Formula	Functional	Result
cyclo[CH2CH2CH2CHCHCH] surface species on cobalt (0001)	rev-vdW-DF2	shortest bond from adsorbate C to surface Co 2.02 Å; longest C-C bond length within the adsorbate 1.52 Å
CH3 on Al/Co-terminated CoAl(110)	rev-vdW-DF2	shortest bond from adsorbate C to surface Co 2.16 Å; shortest bond from adsorbate C to surface Al 2.19 Å; longest C-H bond length within the adsorbate 1.12 Å